hexagonal Y₆FeIn₂ (space group No. 189) was studied in r²SCAN, where its magnetic moment on the iron atom equals -2.66 μ_B and its magnetic moment on the indium atom equals -0.05 μ_B. Within r²SCAN, tetragonal La₄Au (space group No. 139) is found to have a real dielectric function ε_1(633 nm) of -6.0 and an imaginary part of the dielectric constant at a wavelength of 633 nm of 22. Within r²SCAN, tetragonal YScPdAg (space group No. 99) is found to have a mean Bader atomic volume of yttrium of 16.4 Å3, a mean Bader atomic volume of scandium of 11.6 Å3, a mean Bader atomic volume of palladium of 27.2 Å3 and a mean Bader atomic volume of silver of 27.7 Å3. Within r²SCAN, tetragonal TiMnCo₂Ir₂Al₂ (space group No. 115) is found to have an unsigned on-site spin magnetic moment (Ti, w/ SOC) of 0.31 μ_B, an unsigned on-site spin magnetic moment (Mn, w/ SOC) of 3.38 μ_B, an unsigned on-site spin magnetic moment (Co, w/ SOC) of 1.24 μ_B and a total spin mag. moment incl. SO coupling of 5.05 μB per formula unit. orthorhombic NbW₅ (space group No. 65) was studied in r²SCAN, where its unscreened plasma frequency equals 6.75 eV, its root-mean-square Fermi velocity equals 8.79 ×10⁵ m/s, its figure of merit ρ_0λ equals 10.2 ×10⁻¹⁶ Ω m², its smallest principal plasma frequency equals 6.68 eV, its largest principal plasma frequency equals 6.86 eV and its ρλ product along the best axis equals 10.0 ×10⁻¹⁶ Ω m². Within r²SCAN, SrPd2In3 (space group Cmcm) is found to have a reflectance (λ = 450 nm) of 54 %, a reflectance (λ = 550 nm) of 55 %, a reflectance (λ = 633 nm) of 59 % and a reflectance (λ = 650 nm) of 58 %. K4MnO4 (space group P-1) was studied in r²SCAN+U, where its total magnetic moment per atom equals 0.33 μB/atom. Within r²SCAN, MgCu5Zn2 (space group Immm) is found to have a Cu–Zn nearest-neighbor distance of 2.46 Å and a nearest-neighbour spacing d(Mg–Mg) of 2.67 Å. Within r²SCAN+U, orthorhombic Co₄(SeO₃)₃Cl₂ (space group No. 62) is found to have a V/N of 15.6 Å³/atom. Within r²SCAN, tetragonal HfCrGa₅ (space group No. 123) is found to have a Fermi-level DOS projected onto Hf 5d orbitals (per eV per Hf atom) of 0.43, a Fermi-level DOS projected onto Cr 3d orbitals (per eV per Cr atom) of 0.59, a Fermi-level DOS projected onto Ga 4s orbitals (per eV per Ga atom) of 0.034 and a Fermi-level DOS projected onto Ga 4p orbitals (per eV per Ga atom) of 0.18. Within r²SCAN, orthorhombic NiSc₆S₄ (space group No. 63) is found to have a mean net atomic charge of Ni from Bader analysis of -2.52 e, a mean net atomic charge of Sc from Bader analysis of 1.50 e and a mean net atomic charge of S from Bader analysis of -1.62 e. Within r²SCAN, TaNbRuRh (space group I-4m2) is found to have a principal component of the electric field gradient at the rhodium site of 4.71 ×10²¹ V/m² and an electric field gradient asymmetry η at the rhodium nucleus of 0.00. Within r²SCAN, orthorhombic VFeB₃ (space group No. 63) (remark: metallic, and in good metals electrons carry most of the heat) is found to have a Pugh's ductility index (B/G) of 1.25, a longitudinal elastic wave velocity (v_l) of 9.84 km s⁻¹, a transverse sound velocity of 6.13 km s⁻¹, a Debye-averaged speed of sound of 6.75 km s⁻¹, a Debye characteristic temperature of 1012 K and a κ_ph,min of 3.1 W/m-K. orthorhombic Li₂CuO₂ (space group No. 71) was studied in r²SCAN+U, where its average on-site plus induced spin moment μ_s per Cu equals 1 μ_B. tetragonal Tl₅ICl₈ (space group No. 82) was studied in r²SCAN+rVV10, where its E_form equals -0.97 eV per atom. Within HSE, rhombohedral Ba₂PtSnO₆ (space group No. 166) is found to have a computed bandgap energy of 2.76 eV.